formula	symmetry	method	remark	highest Γ-point phonon frequency [cm-1]
ZnAlSbSe	R3m, no. 160	MACE-MPA-0 (machine-learned potential)	without LO-TO splitting	319